We ran r2SCAN on Sc2HfRh3 in #123 and found that its R at λ = 450 nm is 31 %, its R at λ = 550 nm is 37 %, its R at λ = 633 nm is 51 % and its R at λ = 650 nm is 53 %.
When Ca2ZnN in #63 is calculated with r2SCAN, the R at λ = 450 nm is 38 %, the R at λ = 550 nm is 43 %, the R at λ = 633 nm is 45 % and the R at λ = 650 nm is 44 %.
We ran r2SCAN on Sr5Nb5O17 in #58 and found that its R at λ = 450 nm is 14 %, its R at λ = 550 nm is 11 %, its R at λ = 633 nm is 10 % and its R at λ = 650 nm is 10 %.
We ran r2SCAN on Mg2Pt2Al in #15 and found that its R at λ = 450 nm is 47 %, its R at λ = 550 nm is 58 %, its R at λ = 633 nm is 58 % and its R at λ = 650 nm is 58 %.
When Pt2AuAl in P4/mmm is calculated with r2SCAN, the R at λ = 450 nm is 50 %, the R at λ = 550 nm is 62 %, the R at λ = 633 nm is 67 % and the R at λ = 650 nm is 67 %.
We ran r2SCAN on SrAgGa2Ge in Imm2 and found that its R at λ = 450 nm is 57 %, its R at λ = 550 nm is 57 %, its R at λ = 633 nm is 52 % and its R at λ = 650 nm is 51 %.
We ran r2SCAN on ordered TiPdAuIn0.5Al0.5 in #115 and found that its R at λ = 450 nm is 47 %, its R at λ = 550 nm is 43 %, its R at λ = 633 nm is 42 % and its R at λ = 650 nm is 43 %.
When Sr2Pd4CuGe3 in #115 is calculated with r2SCAN, the R at λ = 450 nm is 46 %, the R at λ = 550 nm is 54 %, the R at λ = 633 nm is 63 % and the R at λ = 650 nm is 64 %.
We ran r2SCAN on Au2Zn3Sn2 in #194 and found that its R at λ = 450 nm is 71 %, its R at λ = 550 nm is 72 %, its R at λ = 633 nm is 70 % and its R at λ = 650 nm is 69 %.
When TaSbS4 in P2/m is calculated with r2SCAN+rVV10, the R at λ = 450 nm is 31 %, the R at λ = 550 nm is 35 %, the R at λ = 633 nm is 45 % and the R at λ = 650 nm is 47 %.
We ran r2SCAN+rVV10 on Ca4YSe5 in #139 and found that its R at λ = 450 nm is 16 %, its R at λ = 550 nm is 11 %, its R at λ = 633 nm is 9 % and its R at λ = 650 nm is 8 %.
When LaCu2P2 in #164 is calculated with r2SCAN, the R at λ = 450 nm is 37 %, the R at λ = 550 nm is 34 %, the R at λ = 633 nm is 32 % and the R at λ = 650 nm is 32 %.